## B2 CsH, (110)-oriented surface, 5.4 Å thin film
PBEsol results
conduction band minimum below the vacuum level: 0.7 eV

## WMoS<sub>2</sub>Se<sub>2</sub> (Pm), nanosheet, number of layers: 2
LDA results
remark: doubtful
conduction band minimum below the vacuum level: 5.2 eV